unsupported (110) slab of rutile GeO₂ (space group P42/mnm) containing 6 cation layers, 2×1 surface cell, unpassivated surfaces, 2 Y_Ge and 1 V_O per 36 Å² supercell, dopants in the first (outermost) cation layer by one-shot HSE06 on r2SCAN+rVV10 orbitals and geometries (remark: not checked against measurements) → solution energy (taking up bixbyite Y2O3 and giving off rutile GeO2) -0.108 eV per Y